First-principles data

crystal & system & method & Y–ligand Wiberg bond order (carboxyl O donor) & Wiberg bond order of the Y–hydroxide bond & minimum yttrium–water Wiberg bond index & maximum Y–OH₂ Wiberg bond index \\
\hline
aqueous [Y(C$_{3}$H$_{2}$O$_{4}$)(OH)(H$_{2}$O)$_{4}$] complex & pentagonal bipyramidal, singlet, ligand bound by 2 carboxyl O; ligand, in any protonation state: malonate & ωB97M-V/SMD//B3LYP-D4 with no outer waters & 0.41 & 0.83 & 0.27 & 0.29 \\